Simulation summary

Calculations on the second saddle point along the reaction coordinate for Al–As cleavage by OH⁻ in water (AlAs modeled as an Al(OH)2(H2O)-AsH2 cluster) (3 further explicit waters, etchant at 1 mol/L, hydrolysis; at this point: H transfer) with ωB97M-V/SMD//B3LYP-D4 yield a q_IAO(central Al) of 1.53 e and an IAO charge on the leaving As of -0.46 e.